Calculated properties

Q: What does HSE06 with spin-orbit coupling give for InOI (space group Pmmn)?
A: The calculated band gap is 1.8 eV.

Task: estimate the HSE06 result for HgPbSiS$_4$ (space group I$\bar{4}$, #82).
Answer: calculated band gap 2.3 eV

Q: What does r2SCAN+rVV10 give for CuS (space group P4$_2$/mmc, #131)?
A: The calculated band gap is 0.0 eV.

Q: What does r²SCAN give for LaAsTe (space group Pnma, #62)?
A: The calculated band gap is 0.2 eV.

Q: What does HSE06 give for AgNaF$_4$ (space group C2/m, #12)?
A: The calculated band gap is 3.5 eV.

Task: estimate the DD-RSH-CAM result for Al$_2$BeO$_4$ (space group R32, #155).
Answer: calculated band gap 9.2 eV
Experimentally, Al2BeO4 (chrysoberyl, Pnma) has a band gap of 9.0 eV (single crystal).

Task: estimate the HSE06 result for KLaHf2O6 (space group Cm).
Answer: calculated band gap 5.7 eV

Task: estimate the HSE06 result for TlSbS2 (space group R3).
Answer: calculated band gap 1.4 eV
When TlSbS2 (P-1) is measured, the band gap is 1.42 eV (thermal gap, conductivity vs temperature).